Calculated properties

With DFT (r2SCAN), we obtain for the (-121) surface of TiTa2O4N2 in P-1 an E_surf of 1.42 J/m2.
Calculations on Cd4SeS3 in Pmn2_1, no. 31 with r²SCAN+rVV10 yield an E_f of -0.77 eV atom⁻¹.
Calculations on KSnSb (potassium tin antimonide) in P6_3mc, no. 186 (temperature: 300) with derived from AMSET without the carriers' screening of phonons (r²SCAN's bands fitted to HSE06's, with spin-orbit coupling), and from the phonons' Boltzmann equation (r²SCAN+rVV10) yield an n-type zT_max at 600 K with κ_lat extrapolated from 300 K of 1.29.
Calculations on Ag2ScIrO4 in P-31m with hybrid DFT (HSE06) yield a V/N of 13.3 Å³/atom.